{"compound": "beta-gallium oxide", "space_group": "C2/m", "system": "vacancy–H defect pair (v_{O}–H_{i}), O site type: 4 × Ga at mean 2.01 Å, spin polarization 0 μB at q = +3 and 1 μB at q = +2, metastable minimum used for q = +2", "method": "HISS", "remark": "one charge is never the lowest (negative U); the pair isn't bound at some charges; such values missed their lab check", "E_abs for electron photoemission to the conduction band from q = +2 (vertical) [eV]": 2.32}
{"compound": "rhombohedral lithium niobate", "space_group": "R3c", "system": "H interstitial (H_{i}), under the most favourable growth conditions for the dopant, Δμ_H = -0.71 eV relative to the elemental phase", "method": "r2SCAN with HSE06 band edges", "remark": "a lower state may be missing; not checked against measurements", "formation energy E_f of the defect with charge +1 for a Fermi level at the top of the valence band [eV]": -2.63, "formation energy E_f of the defect with charge -1 for a Fermi level at the top of the valence band [eV]": 6.27, "defect formation energy at mid-gap [eV]": -0.11}
{"compound": "CsCl-type BeRh", "system": "relaxed using the r2SCAN functional", "method": "r2SCAN + SOC", "average Fermi velocity [×10⁵ m/s]": 8.47}
{"compound": "neutral Be atom interacting with a neutral Xe atom in vacuum", "system": "lowest-energy spin-unrestricted solution found", "method": "scalar-relativistic r2SCAN", "net number of unpaired spins at a separation of 2.6 Å": 0.00, "net number of unpaired spins at a separation of 2.8 Å": 0.00, "net number of unpaired spins at a separation of 3 Å": 0.00, "net number of unpaired spins at a separation of 3.25 Å": 0.00, "net number of unpaired spins at a separation of 3.5 Å": 0.00, "net number of unpaired spins at a separation of 3.75 Å": 0.00}
{"compound": "a-Al2O3 with an OH site density of 7.2 sites/nm²", "system": "inhibitor layer of methanethiol (bound by MeSH + OH* → CH3S* + H2O), 1.11 nm² surface unit cell, packing density 0.9 molecules/nm²", "method": "r2SCAN+rVV10", "remark": "one patch of a glass that a learned potential made; the slab has a lower form", "van der Waals surface coverage": 0.17, "largest opening diameter [angstrom]": 9.4, "mean molecular height above the surface, measured to the topmost atom [angstrom]": 2.0}
{"compound": "gas-phase dissociation SH(NEtMe)⁺ → S(NEtMe) + H⁺", "method": "ωB97M-V//ωB97X-D3(BJ)", "remark": "not checked against measurements", "dissociation energy at 0 K [eV]": 8.70}
{"compound": "gas-phase ion-pair formation e⁻ + BMe3(NH3) → BMe2(NH3)⁺ + CH3⁻ + e⁻", "method": "r2SCAN-D4//ωB97X-D3(BJ)", "remark": "not checked against measurements", "thermochemical reaction threshold ΔE(0 K) [eV]": 8.58}
{"compound": "Fe (iron)", "space_group": "Im-3m", "system": "under (112)[-1-11] shear, all other stress components relaxed", "method": "PBEsol", "normal strain εn across the shear plane at γ = 19% [%]": 3.3, "normal strain εn across the shear plane at γ = 21% [%]": 3.6, "normal strain εn across the shear plane at γ = 24.5% [%]": 4.0}
{"compound": "Pt2Ca5", "space_group": "C2/c", "system": "r2SCAN-relaxed structure, b < c < a", "method": "r2SCAN + SOC", "average Fermi velocity [×10⁵ m/s]": 3.57}
{"compound": "gas-phase dissociative electron attachment e⁻ + InMeF2 → InF2 + CH3⁻", "method": "PBE0-D3(BJ)//ωB97X-D3(BJ)", "remark": "not checked against measurements", "thermochemical reaction threshold ΔE(0 K) [eV]": 2.69}
{"compound": "NH3 adsorbed on chlorinated rutile TiO2(110), with 2.6 terminal Cl and 2.6 bridging Cl per nm²", "system": "coverage 0.87 per nm², intact", "method": "ωB97M-V//r2SCAN+rVV10", "remark": "not checked against measurements; depends on the slab's thickness", "Ead (negative values indicate attraction to the surface) [eV]": -1.65}
{"compound": "[Mn(NH3)4(H2O)2]³⁺ dissolved in water", "system": "octahedral geometry, quintet state", "method": "ωB97M-V/SMD//B3LYP-D4 with no outer waters", "energy of the highest occupied molecular orbital [eV]": -11.078, "E(LUMO) (may correspond to a diffuse state) [eV]": -1.785, "solvation energy ΔE_solv in implicit solvent [kJ mol⁻¹]": -1847.3, "dipole moment about the center of mass [D]": 1.39}